Computed values

HSEsol predicts that tetragonal MgIr₄ (space group I4/m, #87) has a near-Fermi-level density of states (DOS, window half-width ≈ 0.2 eV) of 0.376 states/eV per atom. vdW-DF predicts that P_{As} (5-fold site) in monoclinic LaAs₅ (space group P2₁/m, #11) (1 out of 30) (remark: doubtful: it includes the strain energy of another functional's geometry) has a ΔE_sub of 0.0 eV. PET-MAD-S 1.6 (machine-learned potential) gives orthorhombic PdAu₂In₆ (space group Immm, #71) a volume of 23 Å3/atom. DFT-r2SCAN predicts that orthorhombic La₂SeSO₂ (space group Cmc2₁, #36) (remark: doubtful: it includes the strain energy of another functional's geometry) has a mixing energy relative to LaSO and LaSeO in the Cmce structure of 3.483 meV/atom. DFT-PBEsol gives Sb_{Hf}⁰ (4-fold site) in orthorhombic Hf₅Sb₃ (space group Fmmm, #69) (supercell size: 32 atoms, chemical potential limit: Hf-rich) an energy of formation of 4.7 eV. DFT-r2SCAN predicts that the (001) surface of NbPtAu (space group Cmcm) (11.6 Å film) has a work function φ of 4.9 eV. DFT-PBEsol gives Rh substituting for Mo (6-fold site) in Mo3B2 (space group P4/mbm) (1 in 18) a near-Fermi-level density of states (DOS, window half-width ≈ 0.4 eV) of 0.513 states/eV per atom. rev-vdW-DF2 gives triclinic Ge₆TeSe₂S₃ (space group P1, #1) a formation energy from the elements of -0.3 eV/atom. DFT-r2SCAN predicts that orthorhombic Zr₂Ti₃C₅ (space group Immm, #71) has a length of lattice vector a of 3.173 Å, a b-axis lattice constant of 4.513 Å, a c-axis lattice parameter of 15.87 Å, a theoretical density of 5.644 g/cm3, an average nearest-neighbor distance of 2.208 Å and a minimum atomic pair distance r_min of 2.174 Å. DFT-r2SCAN predicts that Pt2Ag3 (space group P42/m) has a volume of 16 Å3/atom. mBEEF gives trigonal TiAlN₂ (space group P3m1, #156) a near-Fermi-level density of states (DOS, window half-width ≈ 0.4 eV) of 0.422 states/eV per atom. DFT-HSE06 gives Ru4IrNiAl4 (space group P4mm) (remark: doubtful: it includes the strain energy of another functional's geometry) a formation energy from the elements of -0.6 eV/atom. PET-OMat-S (machine-learned potential) gives triclinic Nb₄NiPdS₈ (space group P1̄, #2) a G_VRH of 40.60 GPa, an E_Hill of 106.4 GPa, a frequency of the highest optical mode at Γ in the computed cell of 385.7 cm^-1, a mixing energy relative to Nb₂PdS₄ and Nb₂NiS₄ in the C2/m structure of 7.769 meV/atom, a Voigt-Reuss-Hill Poisson ratio ν_VRH of 0.310 and a longitudinal sound velocity v_l (polycrystalline) of 5.195 km s⁻¹. HSE12s predicts that a (110)-oriented surface of cubic TiIrPdCu (space group F4̄3m, #216) (10.7 Å thick film) (remark: doubtful: it includes the strain energy of another functional's geometry) has a surface formation energy of 2.1 J/m². DFT-PBEsol predicts that N_{O} (site 4 of 4) in orthorhombic CsBiNb₂O₇ (space group Pmc2₁, #26) (1 out of 28) has a total magnetization of the cell of 1 Bohr magnetons and a largest local spin magnetic moment μ_spin of 0.397 Bohr magnetons. optB88-vdW gives CaPtAs (space group P-6m2) a near-Fermi-level density of states (DOS, window half-width ≈ 0.4 eV) of 0.449 states/eV per atom. DFT-PBEsol gives triclinic TlIn₃ZrTe₄ (space group P1̄, #2) a volume of 30 Å3/atom. DFT-PBEsol gives I_{S} (next to 4 Hg) in orthorhombic Hg₃ZnS₂Se₂ (space group Pmm2, #25) (1 out of 8) (remark: doubtful) a ΔE_sub of 0.2 eV. r2SCAN+SOC predicts that a neutral Bi interstitial in Zr6BiSb (space group Pm-3) (32-atom cell) has a near-Fermi-level density of states (DOS, window half-width ≈ 0.4 eV) of 0.995 states/eV per atom. DFT-HSE06 predicts that a (0001) thin film of MgFe₆Ge₄ (roughly 13 angstroms thick, using the ordered phase's crystallographic axes) has a computed electronic band gap of 0.0 eV. SCAN+rVV10 gives orthorhombic KO (space group Cmce, #64) (remark: doubtful: it includes the strain energy of another functional's geometry) a formation energy from the elements of -1.3 eV/atom. In experiments on it, the formation enthalpy is -495.8 kJ/mol for K2O2, or -1.285 eV/atom (298 K). PET-OMAD-S (machine-learned potential) gives La_{Sr} in orthorhombic Sr₂PdCu₃Sn₄ (space group C222, #21) (1 out of 6) a ΔE_sub of -0.5 eV. LC-ωPBE predicts that V_{S}⁰ (site 3 of 3) in hexagonal La₃CrAlS₇ (space group P6₃, #173) (24-atom supercell) has a computed max. energy gap near E_F of 6.185 eV, a computed electronic gap between occupied and empty levels of 6.185 eV, a total magnetization of the cell of 8 Bohr magnetons and a largest local spin magnetic moment μ_spin of 3.588 Bohr magnetons. SG4 predicts that VCoNi (space group Imm2) has a near-Fermi-level density of states (DOS, window half-width ≈ 0.4 eV) of 1.369 states/eV per atom. DFT-r2SCAN gives a (001)-oriented surface of monoclinic In₂HfCl₂Br₄ (space group C2/m, #12) (6.0 Å thick film) a surface formation energy of 0.1 J/m². DFT-r2SCAN predicts that monoclinic Ti₃MoCo₂Si₂Ge (space group Pm, #6) has a volume of 14 Å3/atom. DFT-PBEsol predicts that O_{F} (next to 2 Co) in orthorhombic Ag₂CoAlF₇ (space group Imma, #74) (1 out of 28) (remark: doubtful: two programs disagree under PBEsol) has a ΔE_sub of 1.2 eV. SevenNet-l3i5 (machine-learned potential) predicts that trigonal RbMnVCl₆ (space group P312, #149) has a lowest ω_opt(Γ) (< 0 if imaginary) of 61.26 cm^-1. DFT-HSE06 predicts that a (010)-oriented surface of monoclinic Ga₂AlAsTe₃ (space group Cm, #8) (10.2 Å thick film) has an average nearest-neighbor distance of 2.506 Å, a z_max − z_min of the slab's atomic positions of 10.02 Å and a minimum atomic pair distance r_min of 2.400 Å. DFT-HSE06 predicts that K substituting for Rb in Cs3RbBr4 (space group I4/mmm) (1 in 5) has a computed max. energy gap near E_F of 5.375 eV and a computed electronic gap between occupied and empty levels of 5.375 eV. DFT-HSE06 predicts that Te_{Cl} in monoclinic BaH₂O₇Cl₂ (space group C2/c, #15) (1 out of 4) has a length of lattice vector a of 12.84 Å, a b-axis lattice constant of 8.068 Å, a c-axis lattice parameter of 9.003 Å, an average of the 3 shortest interatomic distances from the doping site of 1.824 Å and a change in average atomic volume of 3.439 %. r2SCAN+SOC predicts that a (101̄0)-oriented surface of beta-SrCN₂ (4.6 Å thick film) has an ionization potential (IP) of 4.5 eV.